Calculated properties

Calculations on K2V3O8 (P4bm, No. 100) with LDA+U, by the generalised Bloch theorem yield a gain of a spin spiral over the lowest collinear order, by the generalised Bloch theorem of 0.0 meV per magnetic atom.